DFT results

HSE06 run on C54-TiSi2, r2SCAN structure, axes a < b < c finished: mean Fermi velocity vF = 8.23 ×10⁵ m/s
HSE06 run on Pt5Ga3 (Cmmm), r2SCAN structure, axes c < a < b (remark: the lattice has imaginary phonons at 295 K in one or more functionals) finished: mean Fermi velocity vF = 8.20 ×10⁵ m/s